Simulation summary

Formula & System & Theory & Remark & Result \\
\hline
amorphous InGaZnO4 & Zn atom (bonded to 4 O at 1.93 to 2.06 Å), undefected host, quenched structure no. 1 & r2SCAN with semicore states & such values missed their lab check; a learned potential made the glass & QCC C_Q for Zn-67 -20.6 MHz \\
slab model of the orthorhombic Pca21 HfO2 (111) surface (free-standing, 5 cation layers) & polar axis [001], H2O-covered surfaces (5 H2O/45 Å² each) & r2SCAN+rVV10 & the same calculation in HSE06 missed its lab check; some molecules are loosely bound and turn easily; sensitive to the arrangement of H; the k-mesh can miss a band edge & IP (bulk VBM, P⁺ surface) 5.13 eV; ionization energy (IE) from the bulk VBM at the face with negative polarization charge 8.33 eV \\
gaseous GaCl2(OtBu) & name: (tert-butoxo)dichlorogallium & B2GP-PLYP-D3(BJ)//ωB97X-D3(BJ) & not checked against measurements & vertical ionization energy 10.49 eV; adiabatic ionization potential 9.59 eV; electron affinity at the fixed neutral geometry 0.06 eV; adiabatic electron affinity (AEA) 1.43 eV; VDE (anion) 2.95 eV \\
HBr adsorbed at the bare (100) facet of MgO & 0.71 intact molecules per nm² & HSE06-D3//r2SCAN+rVV10 & not checked against measurements; at best metastable, as a reacted form is lower in r2SCAN+rVV10 & binding energy to the surface (negative if bound) -0.36 eV \\
(0001)-oriented wurtzite ZnO with a hydroxyl-terminated surface carrying 5.6 bridged OH groups/nm² & reaction MoO2Cl2 → MoO2Cl* + Cl*, in-plane cell area 1.08 nm² & HSE06-D3(BJ)//r2SCAN+rVV10 & r2SCAN+rVV10 missed its lab check on barriers; a higher saddle may lie on the way; a lower path may exist; other bonds change too; the polar slab has an unscreened field & ΔE‡ relative to the separated reactants -3.66 eV \\
Y-doped wurtzite GaN with Y on 33.3% of cation sites & (0001)-oriented film at -1% biaxial strain, single Ga32Y16N48 special quasirandom structure, lowest unconstrained polarization-switching path found for 48 formula units & HSE06 on r2SCAN+rVV10 geometries & not checked against measurements & energy barrier to polarisation reversal, ΔEb 47.9 meV per formula unit \\
non-crystalline In–Ga–Zn oxide with [In]:[Ga]:[Zn] = 1:1:4 & Zn atom (bonded to 4 O; 1.97 Å from the defect) at an O vacancy (charge 0; the missing O was bonded to 1 In, 1 Ga and 1 Zn; nearest metals In at 1.9 Å, Zn at 2.0 Å, Ga at 2.0 Å, Zn at 3.2 Å and Zn at 3.3 Å) & HSE06 on r2SCAN geometries & such values missed their lab check; a learned potential made the glass; it may ionize in a larger cell & QCC C_Q for Zn-67 17.2 MHz \\
polar orthorhombic (Pca21) ZrO2 & (101) film at -1% biaxial strain, single domain, axis 1 the long one and 3 along the polarization as counted from fluorite & DFT-PBEsol & not checked against measurements & C11 388 GPa; C22 371 GPa; C33 364 GPa; C23 128 GPa; C13 121 GPa; C12 162 GPa \\